Computed values

The Zn_Ge defect in tetragonal GeO2 (charge -1, spin 1/2, about D2h symmetry, nucleus: Ge with 6 O at 1.87 to 1.92 Å, 3.42 Å from the atom with the most spin, mean of 4 alike) was studied in PBEsol on HSE06 geometries (remark: not a gapped ground state in this method), where its quadrupole coupling eQVzz/h of ⁷³Ge equals 11.4 MHz and its net spin on the atom (in its Voronoi cell) equals 0.000 electrons.
B on Si's site next to Ge on Si's site in beta-Si3N4 (space group P63/m) (charge 0, spin 1/2, about Cs symmetry, nucleus: Ge with 4 N at 1.81 to 1.89 Å, part of the defect, 1.89 Å from the atom with the most spin) was studied in HSE06, where its quadrupole coupling eQVzz/h of ⁷³Ge equals 17.0 MHz, its field-gradient asymmetry η equals 0.29, its net spin on the atom (in its Voronoi cell) equals -0.005 electrons, its net s spin on the atom (in its PAW sphere) equals -0.005 electrons, its net p spin on the atom (in its PAW sphere) equals -0.011 electrons and its net d spin on the atom (in its PAW sphere) equals 0.005 electrons.
The Ge_Y–Ca_Y complex in cubic Y2O3 (charge +1, spin 1/2, on the Y site with 6 O at a mean 2.28 Å and the Y site with 6 O at a mean 2.28 Å, about C1 symmetry, nucleus: Ge with 4 O at 1.79 to 1.82 Å, part of the defect, 2.93 Å from the atom with the most spin) was studied in PBEsol on HSE06 geometries, where its quadrupole coupling eQVzz/h of ⁷³Ge equals 19.1 MHz and its net spin on the atom (in its Voronoi cell) equals -0.003 electrons.